Simulation summary

formula; space group; case; method; result
Mn2TaAl(100) surface; Fm-3m; terminated by 2 Mn, with TaAl beneath and, on the other side, TaAl-terminated, with 2 Mn beneath; r2SCAN meta-GGA; "average surface energy 2.11 J m⁻²; half the trace of the mean surface stress tensor (tensile positive) 2.8 N/m"
In3Al5O12(100) surface; Ia-3d; terminated by a half layer of InAl, with 2 O beneath; r2SCAN meta-GGA; "average surface energy 1.64 J m⁻²; filled surface-state level above Ev 1.39 eV; lowest empty surface level below the bottom of the conduction band 0.29 eV; half the trace of the mean surface stress tensor (tensile positive) 1.7 N/m"
LaIr2B2C(001) surface; I4/mmm; B-terminated, with 2 Ir beneath and, on the other side, LaC-terminated, with B beneath; r2SCAN meta-GGA; "average surface energy 1.74 J m⁻²; half the trace of the mean surface stress tensor (tensile positive) 1.4 N/m"
CrF3; R-3c; (10-14) surface, ending in half a plane of CrF over F; r2SCAN+U; "average surface energy 0.98 J m⁻²; filled surface-state level above Ev 1.44 eV; half the trace of the mean surface stress tensor (tensile positive) -1.0 N/m"
Li2BeSiO4 (lithium beryllium silicate); Pc; (011) face, terminated by a half layer of Li, with LiO beneath and, on the other side, terminated by a half layer of Li, with O beneath; r2SCAN meta-GGA; "average surface energy 1.00 J m⁻²; filled surface-state level above Ev 0.47 eV; lowest empty surface level below the bottom of the conduction band 1.21 eV; half the trace of the mean surface stress tensor (tensile positive) -0.4 N/m"
DyNiBi(111) surface; F-43m; Bi-terminated, with Ni beneath and, on the other side, Dy-terminated, with Ni beneath; r2SCAN meta-GGA; "average surface energy 1.50 J m⁻²; half the trace of the mean surface stress tensor (tensile positive) 1.4 N/m"
LaCuAl3(112) surface; I4mm; Cu-terminated, with LaAl2 beneath and, on the other side, Al-terminated, with LaAl2 beneath; r2SCAN meta-GGA; "average surface energy 1.28 J m⁻²; half the trace of the mean surface stress tensor (tensile positive) 0.7 N/m"
Bi4GeTe7(0001) surface; P-3m1; Te-terminated, with Bi, Te and Bi beneath and, on the other side, Te-terminated, with Bi, Te and Ge beneath; r2SCAN+rVV10; "average surface energy 0.15 J m⁻²; E_cleav 19.1 meV/Å²; half the trace of the mean surface stress tensor (tensile positive) 0.2 N/m"
Mg2CrIr5B2(100) surface; P4/mbm; B-terminated, with Ir beneath and, on the other side, Mg-terminated, with Ir beneath; r2SCAN meta-GGA; "average surface energy 2.36 J m⁻²; half the trace of the mean surface stress tensor (tensile positive) 0.8 N/m"
AgSiF5(110) surface; C2/c; terminated by 2 F, with Si beneath and, on the other side, Ag-terminated, with F beneath; r2SCAN meta-GGA; "average surface energy 0.28 J m⁻²; lowest empty surface level below the bottom of the conduction band 0.37 eV; half the trace of the mean surface stress tensor (tensile positive) 0.4 N/m"
LaCr2Si2C(101) surface; P4/mmm; CrC-terminated, with Si beneath and, on the other side, Si-terminated, with LaCr beneath; r2SCAN meta-GGA; "average surface energy 1.54 J m⁻²; half the trace of the mean surface stress tensor (tensile positive) 0.2 N/m"
Mg3Ir3Si8(111) surface; F-43m; terminated by a half layer of Mg, with 3 Ir beneath and, on the other side, terminated by a half layer of Mg, with 6 Si beneath; r2SCAN meta-GGA; "average surface energy 1.26 J m⁻²; half the trace of the mean surface stress tensor (tensile positive) 0.4 N/m"